Q: What does r2SCAN meta-GGA give for hexagonal ordered Zr₀.₅Hf₀.₅C (P-6m2)?
A: The resistivity times mean free path, ρλ (in the basal plane) is 28.60 10⁻¹⁶ Ω m² and the resistivity times mean free path, ρλ (along c) is 16.57 10⁻¹⁶ Ω m².